DFT results

Formula & Symmetry & Theory & Remark & Result \\
\hline
Ca$_{3}$N$_{2}$ & R$\bar{3}$c & r2SCAN + spin-orbit coupling & The undoped crystal's own electrons and holes change the coefficient by 10 μV/K or more up to 10¹⁸ per cm³ at 900 K, and the second set's often at heavier doping and lower temperature too. Those values hang on the gap, and on giving electrons and holes the same relaxation time. r2SCAN usually makes a gap too narrow. HSE06 gives these bands a gap of 1.72 eV & undoped carriers of each sign (900 K) 1.1e+17 per cm³ \\
YbIn2Se4 & Cccm & HSE06 + spin-orbit coupling & - & undoped carriers of each sign (600 K) 2.5e+17 per cm³; undoped carriers of each sign (900 K) 7.2e+18 per cm³ \\
Sn$_{3}$SeS$_{2}$ & P$\bar{3}$m1 & HSE06 + spin-orbit coupling & - & undoped carriers of each sign (300 K) 9e+17 per cm³; undoped carriers of each sign (600 K) 1.1e+19 per cm³; undoped carriers of each sign (900 K) 3.1e+19 per cm³ \\
La$_{4}$N$_{2}$Te$_{2}$S & C2/m & r2SCAN + spin-orbit coupling & The undoped crystal's own electrons and holes change the coefficient by 10 μV/K or more up to 10¹⁹ per cm³ at 900 K, and the second set's often at heavier doping and lower temperature too. Those values hang on the gap, and on giving electrons and holes the same relaxation time. r2SCAN usually makes a gap too narrow. HSE06 gives these bands a gap of 1.10 eV & undoped carriers of each sign (600 K) 5.1e+16 per cm³; undoped carriers of each sign (900 K) 1.3e+18 per cm³ \\
Ga$_{2}$Ag$_{2}$TeSe$_{3}$ & C2 & r2SCAN + spin-orbit coupling & The undoped crystal's own electrons and holes change the coefficient by 10 μV/K or more up to 10¹⁸ per cm³ at 900 K, and the second set's often at heavier doping and lower temperature too. Those values hang on the gap, and on giving electrons and holes the same relaxation time. r2SCAN usually makes a gap too narrow. HSE06 gives these bands a gap of 1.29 eV & undoped carriers of each sign (600 K) 5.6e+15 per cm³; undoped carriers of each sign (900 K) 1.7e+17 per cm³ \\
Ba$_{3}$Si$_{2}$As$_{4}$ & C2/c & HSE06 + spin-orbit coupling & - & undoped carriers of each sign (900 K) 5e+16 per cm³ \\
Dy2CdGe2 & P4/mbm & r2SCAN + spin-orbit coupling & The undoped crystal's own electrons and holes change the coefficient by 10 μV/K or more up to 10²¹ per cm³ at 300 K, up to 10²¹ at 600 K and up to 10²¹ at 900 K, and the second set's often at heavier doping and lower temperature too. Those values hang on the overlap, and on giving electrons and holes the same relaxation time. r2SCAN can close a real gap. In the DFT code and without spin-orbit coupling, HSE06 gives these bands no gap & undoped carriers of each sign (300 K) 1.3e+21 per cm³; undoped carriers of each sign (600 K) 1.3e+21 per cm³; undoped carriers of each sign (900 K) 1.4e+21 per cm³ \\
Sb$_{2}$Se$_{3}$ & C2/m & r2SCAN + spin-orbit coupling & The undoped crystal's own electrons and holes change the coefficient by 10 μV/K or more up to 10¹⁸ per cm³ at 600 K and up to 10¹⁹ at 900 K, and the second set's often at heavier doping and lower temperature too. Those values, of which some even have their sign reversed, hang on the gap, and on giving electrons and holes the same relaxation time. r2SCAN usually makes a gap too narrow. HSE06 gives these bands a gap of 0.75 eV & undoped carriers of each sign (300 K) 2.5e+14 per cm³; undoped carriers of each sign (600 K) 2.6e+17 per cm³; undoped carriers of each sign (900 K) 4.1e+18 per cm³ \\
Ag3Bi3SnSe8 & R-3m & HSE06 + spin-orbit coupling & - & undoped carriers of each sign (300 K) 3e+15 per cm³; undoped carriers of each sign (600 K) 8e+17 per cm³; undoped carriers of each sign (900 K) 7.8e+18 per cm³ \\
ScYN$_{2}$ & P4/mmm & HSE06 + spin-orbit coupling & - & undoped carriers of each sign (600 K) 4.4e+15 per cm³; undoped carriers of each sign (900 K) 2e+17 per cm³ \\
Nb$_{3}$Bi$_{5}$O$_{15}$ & Pnc2 & r2SCAN + spin-orbit coupling & The holes are so heavy that they may hop rather than move in bands, which the calculation assumes & undoped carriers of each sign (900 K) 4.1e+15 per cm³ \\
2H-CuInO2 & P63/mmc & HSE06 + spin-orbit coupling & - & undoped carriers of each sign (900 K) 6.7e+15 per cm³ \\
half-Heusler YNiBi & F-43m & HSE06 + spin-orbit coupling & - & undoped carriers of each sign (300 K) 1e+18 per cm³; undoped carriers of each sign (600 K) 1.3e+19 per cm³; undoped carriers of each sign (900 K) 3.8e+19 per cm³ \\
Hg$_{2}$MgS$_{3}$ & Imm2 & HSE06 + spin-orbit coupling & - & undoped carriers of each sign (900 K) 2.6e+15 per cm³ \\
Cd$_{2}$MgO$_{3}$ & Cc & r2SCAN + spin-orbit coupling & The undoped crystal's own electrons and holes change the coefficient by 10 μV/K or more up to 10¹⁸ per cm³ at 900 K, and the second set's often at heavier doping and lower temperature too. Those values hang on the gap, and on giving electrons and holes the same relaxation time. r2SCAN usually makes a gap too narrow. HSE06 gives these bands a gap of 2.01 eV & undoped carriers of each sign (600 K) 2.9e+15 per cm³; undoped carriers of each sign (900 K) 1.8e+17 per cm³ \\
In$_{4}$Cu$_{3}$Sr$_{8}$N$_{5}$ & Immm & r2SCAN + spin-orbit coupling & The undoped crystal's own electrons and holes change the coefficient by 10 μV/K or more up to 10²⁰ per cm³ at 300 K, up to 10²⁰ at 600 K and up to 10²¹ at 900 K, and the second set's often at heavier doping and lower temperature too. Those values, of which some even have their sign reversed, hang on the overlap, and on giving electrons and holes the same relaxation time. r2SCAN can close a real gap & undoped carriers of each sign (300 K) 1.5e+21 per cm³; undoped carriers of each sign (600 K) 1.6e+21 per cm³; undoped carriers of each sign (900 K) 1.6e+21 per cm³ \\
SrCaZnSbP & Cmc21 & HSE06 + spin-orbit coupling & - & undoped carriers of each sign (300 K) 7.9e+13 per cm³; undoped carriers of each sign (600 K) 8.4e+16 per cm³; undoped carriers of each sign (900 K) 1.1e+18 per cm³ \\
Zr$_{2}$N$_{2}$S & P$\bar{3}$m1 & r2SCAN + spin-orbit coupling & The undoped crystal's own electrons and holes change the coefficient by 10 μV/K or more up to 10¹⁸ per cm³ at 900 K, and the second set's often at heavier doping and lower temperature too. Those values hang on the gap, and on giving electrons and holes the same relaxation time. r2SCAN usually makes a gap too narrow. HSE06 gives these bands a gap of 1.42 eV & undoped carriers of each sign (600 K) 6.3e+15 per cm³; undoped carriers of each sign (900 K) 2.2e+17 per cm³ \\
Cd$_{4}$HgS$_{5}$ & R3m & HSE06 + spin-orbit coupling & - & undoped carriers of each sign (900 K) 2.4e+15 per cm³ \\
W$_{2}$CuYBa$_{4}$O$_{12}$ & P4/mmm & r2SCAN + spin-orbit coupling & The undoped crystal's own electrons and holes change the coefficient by 10 μV/K or more up to 10²⁰ per cm³ at 300 K, up to 10²¹ at 600 K and up to 10²¹ at 900 K, and the second set's often at heavier doping and lower temperature too. Those values, of which some even have their sign reversed, hang on the gap, and on giving electrons and holes the same relaxation time. r2SCAN usually makes a gap too narrow. HSE06 gives these bands a gap of 1.37 eV & undoped carriers of each sign (300 K) 1.1e+19 per cm³; undoped carriers of each sign (600 K) 7.6e+19 per cm³; undoped carriers of each sign (900 K) 1.8e+20 per cm³ \\
Hg$_{2}$AgBS$_{4}$ & Pmn2$_{1}$ & HSE06 + spin-orbit coupling & - & undoped carriers of each sign (900 K) 1.9e+15 per cm³ \\
LiBa4CuO4(CO3)2 & I-42m & r2SCAN + spin-orbit coupling & The undoped crystal's own electrons and holes change the coefficient by 10 μV/K or more up to 10¹⁸ per cm³ at 900 K, and the second set's often at heavier doping and lower temperature too. Those values hang on the gap, and on giving electrons and holes the same relaxation time. r2SCAN usually makes a gap too narrow. HSE06 gives these bands a gap of 2.69 eV & undoped carriers of each sign (900 K) 6.8e+16 per cm³ \\
Ag6CrSiO8 & I41/amd & HSE06 + spin-orbit coupling & - & undoped carriers of each sign (600 K) 9e+16 per cm³; undoped carriers of each sign (900 K) 1.5e+18 per cm³ \\
RhSbAs & P2$_{1}$/c & HSE06 + spin-orbit coupling & - & undoped carriers of each sign (300 K) 2.6e+14 per cm³; undoped carriers of each sign (600 K) 3e+17 per cm³; undoped carriers of each sign (900 K) 4.7e+18 per cm³ \\
alpha-Nb$_{2}$C & Pnma & r2SCAN + spin-orbit coupling & The undoped crystal's own electrons and holes change the coefficient by 10 μV/K or more up to 10²¹ per cm³ at 300 K, up to 10²¹ at 600 K and up to 10²¹ at 900 K, and the second set's often at heavier doping and lower temperature too. Those values, of which some even have their sign reversed, hang on the overlap, and on giving electrons and holes the same relaxation time. r2SCAN can close a real gap & undoped carriers of each sign (300 K) 7.8e+20 per cm³; undoped carriers of each sign (600 K) 9.4e+20 per cm³; undoped carriers of each sign (900 K) 1.2e+21 per cm³ \\
SrLaCuTe2S & Cmcm & r2SCAN + spin-orbit coupling & The undoped crystal's own electrons and holes change the coefficient by 10 μV/K or more up to 10¹⁸ per cm³ at 900 K, and the second set's often at heavier doping and lower temperature too. Those values hang on the gap, and on giving electrons and holes the same relaxation time. r2SCAN usually makes a gap too narrow. HSE06 gives these bands a gap of 1.07 eV & undoped carriers of each sign (600 K) 1.3e+16 per cm³; undoped carriers of each sign (900 K) 4.3e+17 per cm³ \\
SrBaAs$_{6}$ & Cm & r2SCAN + spin-orbit coupling & The undoped crystal's own electrons and holes change the coefficient by 10 μV/K or more up to 10²⁰ per cm³ at 300 K, up to 10²⁰ at 600 K and up to 10²⁰ at 900 K, and the second set's often at heavier doping and lower temperature too. Those values, of which some even have their sign reversed, hang on the overlap, and on giving electrons and holes the same relaxation time. r2SCAN can close a real gap. HSE06 gives these bands a gap of 0.03 eV & undoped carriers of each sign (300 K) 8.3e+19 per cm³; undoped carriers of each sign (600 K) 1.1e+20 per cm³; undoped carriers of each sign (900 K) 1.5e+20 per cm³ \\
FeAs$_{2}$ & Pnnm & r2SCAN + spin-orbit coupling & The undoped crystal's own electrons and holes change the coefficient by 10 μV/K or more up to 10¹⁹ per cm³ at 600 K and up to 10²⁰ at 900 K, and the second set's often at heavier doping and lower temperature too. Those values, of which some even have their sign reversed, hang on the gap, and on giving electrons and holes the same relaxation time. r2SCAN usually makes a gap too narrow. HSE06 gives these bands a gap of 1.29 eV & undoped carriers of each sign (300 K) 1.2e+16 per cm³; undoped carriers of each sign (600 K) 5e+18 per cm³; undoped carriers of each sign (900 K) 5.2e+19 per cm³ \\
InMgCuTe$_{3}$ & Cm & r2SCAN + spin-orbit coupling & The undoped crystal's own electrons and holes change the coefficient by 10 μV/K or more up to 10¹⁸ per cm³ at 900 K, and the second set's often at heavier doping and lower temperature too. Those values hang on the gap, and on giving electrons and holes the same relaxation time. r2SCAN usually makes a gap too narrow. HSE06 gives these bands a gap of 1.24 eV & undoped carriers of each sign (600 K) 1.1e+16 per cm³; undoped carriers of each sign (900 K) 3.6e+17 per cm³ \\
Ga$_{7}$Pt$_{3}$ & Im$\bar{3}$m & r2SCAN + spin-orbit coupling & The undoped crystal's own electrons and holes change the coefficient by 10 μV/K or more up to 10²¹ per cm³ at 300 K, up to 10²¹ at 600 K and up to 10²¹ at 900 K, and the second set's often at heavier doping and lower temperature too. Those values, of which some even have their sign reversed, hang on the overlap, and on giving electrons and holes the same relaxation time. HSE06 gives these bands no gap & undoped carriers of each sign (300 K) 2.7e+21 per cm³; undoped carriers of each sign (600 K) 2.7e+21 per cm³; undoped carriers of each sign (900 K) 2.8e+21 per cm³ \\
GeAs$_{4}$Te$_{7}$ & P$\bar{3}$m1 & r2SCAN + spin-orbit coupling & The undoped crystal's own electrons and holes change the coefficient by 10 μV/K or more up to 10¹⁸ per cm³ at 300 K, up to 10¹⁹ at 600 K and up to 10²⁰ at 900 K, and the second set's often at heavier doping and lower temperature too. Those values hang on the gap, and on giving electrons and holes the same relaxation time. r2SCAN usually makes a gap too narrow & undoped carriers of each sign (300 K) 4.3e+17 per cm³; undoped carriers of each sign (600 K) 8.5e+18 per cm³; undoped carriers of each sign (900 K) 3.8e+19 per cm³ \\
SnSr$_{2}$Te$_{2}$S$_{2}$ & P2$_{1}$/m & HSE06 + spin-orbit coupling & - & undoped carriers of each sign (600 K) 6.4e+15 per cm³; undoped carriers of each sign (900 K) 2.2e+17 per cm³ \\